At the DFT (PBEsol) level, Mo_Ru substitutional defect at the coincidence-site interface of RuAl(110) and Ta-terminated WC-structured TaN(0001) (one solute atom per 1.51 nm², matched at 6:10 surface cells, rotated by 24.7°, TaN strained by 1.6% and -0.5%) (remark: not checked against measurements; an idealized interface, with no sites tried inside the TaN) shows a minimum segregation energy over all sites, relative to a substitutional site in bulk RuAl (negative if bound) of -0.16 eV.

According to r2SCAN meta-GGA, P substituting for Al at the Σ5 (210)[001] symmetric tilt grain boundary in CsCl-type RuAl (substituting for Al 3.6 Å from the boundary plane, one solute atom per 1.19 nm²) (remark: not checked against measurements) has a segregation energy E_seg (zero: solute substituting in bulk RuAl, negative: bound) of 0.09 eV.